DFT-HSE06 gives an N dangling bond (backed by three Ga) with S in place of the N near the interface of Si3N4 on the polar faces of GaN (1.0 Å into the GaN from interface 2, the N face, (000-1), of GaN against Si3N4) (remark: one site in one model; the carrier is trapped on other atoms nearby; this method missed its lab check) a defect transition level (+2/+1) above EV of GaN of 0.69 eV.